DFT-PBE run on Co5Cu3 (P-6m2), on the lattice of Co5Pd3 finished: near-Fermi-level density of states (DOS, window half-width ≈ 0.2 eV) = 0.900 states/eV per atom, spin polarisation near the Fermi level = -63.11 %, maximum site-projected spin moment = 1.752 μ_B
PET-OMat-S (machine-learned potential) run on In2AlGaSb4 (Pm) finished: Voigt–Reuss–Hill shear modulus = 22.09 GPa, isotropic Young's modulus in the Voigt–Reuss–Hill (VRH) scheme = 56.14 GPa
DFT-PBEsol run on cuprite (Cu2O), uniaxial [111] strain of +2% finished: wavenumber of the lowest-lying optical phonon at the Brillouin zone centre (negative if imaginary) = 58.84 cm⁻¹
SevenNet-0 (machine-learned potential) run on GeHfO4 (P-6m2) finished: wavenumber of the lowest-lying optical phonon at the Brillouin zone centre (negative if imaginary) = -79.58 cm⁻¹
r2SCANh run on GeCSe4 (Cc) finished: computed energy band gap = 2.02 eV
PET-OMat-S (machine-learned potential) run on SbBN2 (R3m) (remark: without LO-TO splitting) finished: highest-frequency Γ mode without LO–TO splitting = 882 cm⁻¹
MACE-MPA-0 (machine-learned potential) run on α-Ga4GeO8, -1% (010) biaxial strain finished: E_strained − E_unstrained = 1.889 meV per atom, mean in-plane normal stress in the tension-positive convention = -2.699 GPa
DFT-HSE06 run on AlBAs2 (Cm) finished: computed direct band gap = 1.544 eV
PET-OMat-S (machine-learned potential) run on Nb3Ge (Pm-3m) finished: heat of formation = -0.18 eV per atom
rev-vdW-DF2 run on PtVTe4 (P2/m), pressure: 8 GPa finished: net spin moment = 0.26 Bohr magnetons per atom
HSE06@PBE run on Al3In3AsSb5 (Pmm2), +2% (001) biaxial strain finished: computed energy band gap = 0.88 eV
WC run on Rh2Cu (I4/mcm), +1% biaxial strain in the (100) plane finished: net spin moment = 0.54 Bohr magnetons per atom
RPBE run on Rb2IBr (P4/mmm) finished: computed direct band gap = 3.704 eV
DFT (LDA) run on In2GaSeS3 (P3m1), at 6 GPa finished: near-Fermi-level density of states (DOS, window half-width ≈ 0.2 eV) = 0.450 states/eV per atom
PBE+D3(BJ) run on Au2BrCl (I4_1md) finished: heat of formation = -0.18 eV per atom
DFT-PBEsol run on Na3SbO4 (P-43n), -2% (111) biaxial strain finished: directionally averaged hole effective mass (harmonic mean) = 2.954 m0, E_strained − E_unstrained = 1.418 meV per atom, mean in-plane normal stress in the tension-positive convention = -0.704 GPa